Within HSE06 (partly with r2SCAN force constants) + T-matrix, Sb_B in zinc blende boron phosphide (defect charge +1, spin magnetic moment 1 μB) (remark: not checked against measurements; leaves out scattering by the defect's spin or reorientation; from a small supercell, whose images affect the defect strongly) is found to have a ν_res for phonon scattering of 2.9 THz.
Within r2SCAN, an O atom (bonded to 4 Zn; 3.92 Å from the defect) at an O vacancy (charge 0; the missing O was bonded to 2 Ga and 1 Zn; nearest metals Ga at 1.6 Å, Ga at 1.6 Å, Zn at 2.9 Å, Zn at 3.4 Å and Zn at 3.4 Å) in amorphous Ga-Zn oxide (Ga:Zn = 1:2) (remark: such values missed their lab check; a learned potential made the glass; includes a lasting rearrangement of the glass) is found to have a nuclear quadrupole coupling constant C_Q of ¹⁷O of 4.58 MHz and an EFG tensor asymmetry of 0.14.